Mg1 O8 Sn3 Zn4 (Pm), N_O (site 8 of 8), substitution level 1/16
functional: rVV10
remark: doubtful: the moment doesn't fit the electron count, so bands are partly filled on this k-mesh
net spin magnetic moment per cell: 0.777 Bohr magnetons
maximum atom-resolved spin moment: 0.094 Bohr magnetons

Mn1 O8 Sc2 Te1 (Cmmm), Nb_Te, substitution level 1/4
functional: DFT (r2SCAN)
net spin magnetic moment per cell: 11.07 Bohr magnetons
maximum atom-resolved spin moment: 2.601 Bohr magnetons

trirutile Ta2VO6, Ti_V, substitution level 1/4
functional: DFT (r2SCAN)
remark: not the ground state
net spin magnetic moment per cell: 10.92 Bohr magnetons
maximum atom-resolved spin moment: 2.218 Bohr magnetons

As3 Ga3 Ti10 (P-62m), vanadium atom occupying a Ti lattice site (next to 2 As, 3 Ga and 10 Ti), substitution level 1/20
functional: r²SCAN+rVV10
remark: doubtful
net spin magnetic moment per cell: 0.135 Bohr magnetons

kyanite (Al2SiO5) (P-1), Bi_Si (site 1 of 2), substitution level 1/4
functional: DFT (LDA)
net spin magnetic moment per cell: 0.998 Bohr magnetons
maximum atom-resolved spin moment: 0.169 Bohr magnetons

Ca1 O5 V2 (P2_1/m), Bi_Ca, substitution level 1/4
functional: DFT (PBEsol)
remark: doubtful: it relaxed to a cell whose proportions differ from the given one's by over 8%
net spin magnetic moment per cell: 0.009 Bohr magnetons
maximum atom-resolved spin moment: 0.848 Bohr magnetons

bismuth orthoborate (BiBO3) (P2_1/c), P_O (site 1 of 3), substitution level 1/24
functional: DFT (PBEsol)
net spin magnetic moment per cell: 1 Bohr magnetons
maximum atom-resolved spin moment: 0.226 Bohr magnetons

magnesium sulfide (MgS) (P4_2/mnm), As_S, substitution level 1/16
functional: DFT (PBEsol)
net spin magnetic moment per cell: 0.997 Bohr magnetons
maximum atom-resolved spin moment: 0.323 Bohr magnetons

uranium nitride chloride (UNCl) (P4/nmm), S_N, substitution level 1/8
functional: HSEsol
net spin magnetic moment per cell: 17 Bohr magnetons
maximum atom-resolved spin moment: 1.735 Bohr magnetons

zinc-blende ZnO, Ni_Zn, substitution level 1/27
functional: SOGGA
net spin magnetic moment per cell: 2.074 Bohr magnetons
maximum atom-resolved spin moment: 1.552 Bohr magnetons

Al1 As5 Ga6 Sb2 (I-4m2), neutral Va_As (site 3 of 3), supercell of 28 atoms
functional: optB88-vdW
remark: doubtful
net spin magnetic moment per cell: 0.292 Bohr magnetons
maximum atom-resolved spin moment: 0.049 Bohr magnetons

Hf1 Pt2 S10 Sn2 (P3m1), neutral Cu_i, supercell of 45 atoms
functional: r²SCAN+rVV10
remark: doubtful
net spin magnetic moment per cell: 0.325 Bohr magnetons
maximum atom-resolved spin moment: 0.026 Bohr magnetons